TlCl3 (C2/m): calculated and measured properties

Formation energy: calculated: rev-vdW-DF2 -0.803 eV/atom; r2SCAN+rVV10 -0.939 eV/atom; PET-OMat-S+D3(BJ) (machine-learned potential) -0.97 eV/atom; r2SCAN+D3(BJ) -0.906 eV/atom; r2SCAN -0.877 eV/atom | lab: -315.1 kJ/mol, or -0.8164 eV/atom (formation enthalpy, monoclinic, 298 K); -315 kJ/mol, or -0.816 eV/atom (formation enthalpy, YCl3 type)
Cohesive energy: calculated: r2SCAN 2.37 eV/atom; r2SCAN+rVV10 2.51 eV/atom | lab: 209 kcal/mol, or 2.27 eV per atom (298 K); 2.23 eV per atom (heats of formation)
Density: calculated: HSE06+D3 4.437 g/cm³; r2SCAN 4.34 g/cm³; rev-vdW-DF2 4.56 g/cm³; r2SCAN+rVV10 4.66 g/cm³ | lab: 4.7 g/cm³ (monoclinic)